Within RPBE ΔSCF on r2SCAN+rVV10 geometries, a Co atom (in C11H10Co2O5; bonded to 4 C, and to Pt of the surface) of the adsorbed product of the step CCTBA → CO* + C11H10Co2O5* (CCTBA dissociates at its Co-C bond) on bare Pt(111) (coverage 0.94 per nm²) (remark: its lab check passed, but had no case like this; the program warned about the relaxation's electronic state; its calibration, in a metal, may not carry over; the product may have lower forms; less sure for a transition metal in a compound) is found to have a Co 2p3/2 binding energy (referenced to the Fermi level, calibrated to one measured line) of 779.15 eV.
A surface Co atom (bonded to 9 Co, and to I of the adsorbate; 0.1 Å above the adsorbate-free surface's top heavy atom; one of 4 alike) beside intact adsorbed SiH2I2 on Co(0001) (clean surface) (coverage 1.19 per nm²) was studied in PBEsol ΔSCF on r2SCAN+rVV10 geometries (remark: its lab check passed, but had no case like this; its calibration, in a metal, may not carry over; at best metastable, as a reacted form is lower; about the mean of a spin-split line), where its Co 2p3/2 binding energy (referenced to the Fermi level, calibrated to one measured line) equals 778.16 eV.
A Co atom (in C2CoNO3; bonded to N and 2 C, and to O of the surface) of the adsorbed product of the step Co(CO)3(NO) → Co(CO)2(NO)* + CO on monoclinic HfO2(-111) hydroxylated to 2.3 bridged and 2.3 terminal OH groups/nm² (coverage 0.76 per nm²) was studied in HSE06 ΔSCF on r2SCAN+rVV10 geometries (remark: its lab check passed, but had no case like this; its calibration, in a metal, may not carry over; the product may have lower forms; less sure, as electrons probably drifted into a level that the hole pulls down; less sure for a transition metal in a compound), where its Co 2p3/2 binding energy (referenced to the vacuum level of the adsorbate-free surface, calibrated to one measured line) equals 785.71 eV.
Within r2SCAN ΔSCF on r2SCAN+rVV10 geometries, a Co atom (in CHCoO2; bonded to 2 O and C, and to 2 O of the surface) of the adsorbed product of the step O-Co(C5H5)* + HCOOH → O-Co(O2CH)* + CpH (earlier: CoCp2 binds at O-H and loses Cp as CpH) on α-cristobalite SiO2(101) with 4.9 single silanols per nm² (coverage 0.61 per nm²) (remark: its lab check passed, but had no case like this; its calibration, in a metal, may not carry over; the product may have lower forms; less sure, as electrons probably drifted into a level that the hole pulls down; about the mean of a spin-split line; functionals disagree widely; less sure for a transition metal in a compound) is found to have a Co 2p3/2 binding energy (referenced to the vacuum level of the adsorbate-free surface, calibrated to one measured line) of 787.73 eV.